We ran HSE06@PBE on a two-dimensional (2D) nanosheet of BiSnSbTe4 (2L, θ = 0°, Te aligned over a deeper Te atom) and found that its computed band gap is 0.67 eV.